Computed values

AlRu [Pm-3m], cleavage along a (110) plane doped with Si at Ru sites, Si sheet, 1.99 per nm² or 1 per 4 primitive cells of the plane, charge-balanced cell, separation between atomic planes 2.11 Å apart, outermost atoms Ru and Al on either side by DFT (r2SCAN) (remark: not checked against measurements; r2SCAN probably overstates the clean faces' magnetism) => rigid ΔW_sep per Si atom (doped minus pure crystal) -1.13 eV, ideal cleavage strength (rigid separation) 32.9 GPa, relative change in peak traction with respect to the pure crystal -6.9 %